At the r²SCAN+rVV10 and r²SCAN level, Hg3AsSe4Br (space group P63mc) shows an elastic stiffness constant C11 of 72.7 GPa, an elastic stiffness constant C12 of 31.6 GPa, an elastic stiffness constant C13 of 20.5 GPa, an elastic stiffness constant C33 of 28.0 GPa and an elastic stiffness constant C44 of 12.2 GPa.
According to r²SCAN+rVV10 and r²SCAN, SrAu2GeSe4 (space group I222) has an elastic stiffness constant C44 of 5.5 GPa, an elastic stiffness constant C55 of 14.0 GPa and an elastic stiffness constant C66 of 8.3 GPa.
At the r2SCAN meta-GGA level, LiCdPO4 (space group Pna21) shows an elastic stiffness constant C44 of 28.7 GPa, an elastic stiffness constant C55 of 35.5 GPa and an elastic stiffness constant C66 of 38.0 GPa.
According to r²SCAN+rVV10 and r²SCAN, Ca2ZnSb2 (space group Cmc21) has an elastic stiffness constant C11 of 106 GPa, an elastic stiffness constant C12 of 35.4 GPa, an elastic stiffness constant C13 of 29.8 GPa, an elastic stiffness constant C22 of 78.8 GPa, an elastic stiffness constant C23 of 26.6 GPa and an elastic stiffness constant C33 of 36.6 GPa.
At the r2SCAN meta-GGA level, AgBiMo2O8 (space group I-4) shows an elastic stiffness constant C11 of 138 GPa, an elastic stiffness constant C12 of 81.8 GPa, an elastic stiffness constant C13 of 63.4 GPa, an elastic stiffness constant C33 of 122 GPa, an elastic stiffness constant C44 of 25.4 GPa and an elastic stiffness constant C66 of 42.2 GPa.
At the r²SCAN+rVV10 and r²SCAN level, MgZnSe2 (space group Pmc21) shows an elastic stiffness constant C44 of 19.3 GPa, an elastic stiffness constant C55 of 17.4 GPa and an elastic stiffness constant C66 of 18.7 GPa.
According to r2SCAN meta-GGA, La3AuGeS7 (space group P63) has an elastic stiffness constant C11 of 112 GPa, an elastic stiffness constant C12 of 39.3 GPa, an elastic stiffness constant C13 of 46.2 GPa, an elastic stiffness constant C33 of 108 GPa and an elastic stiffness constant C44 of 33.1 GPa.
At the r²SCAN+rVV10 and r²SCAN level, KNdGeS4 (space group P21) shows an elastic stiffness constant C11 of 70.2 GPa, an elastic stiffness constant C12 of 14.7 GPa, an elastic stiffness constant C13 of 14.2 GPa, an elastic stiffness constant C22 of 61.1 GPa, an elastic stiffness constant C23 of 10.2 GPa and an elastic stiffness constant C33 of 40.8 GPa.
At the r2SCAN meta-GGA level, Sr2P6O17 (space group P21) shows an elastic stiffness constant C46 of -1.4 GPa.
At the r2SCAN meta-GGA level, TbBS3 (space group Pna21) shows an elastic stiffness constant C44 of 42.9 GPa, an elastic stiffness constant C55 of 41.6 GPa and an elastic stiffness constant C66 of 38.0 GPa.
At the r2SCAN meta-GGA level, Ag2ZnSnS4 (space group I-4) shows an elastic stiffness constant C11 of 77.5 GPa, an elastic stiffness constant C12 of 55.9 GPa, an elastic stiffness constant C13 of 54.7 GPa, an elastic stiffness constant C33 of 71.7 GPa, an elastic stiffness constant C44 of 21.7 GPa and an elastic stiffness constant C66 of 27.4 GPa.
At the r²SCAN+rVV10 and r²SCAN level, Zn3Te2Se (space group Cc) shows an elastic stiffness constant C11 of 98.9 GPa, an elastic stiffness constant C12 of 39.3 GPa, an elastic stiffness constant C13 of 32.4 GPa, an elastic stiffness constant C22 of 98.6 GPa, an elastic stiffness constant C23 of 32.7 GPa and an elastic stiffness constant C33 of 105 GPa.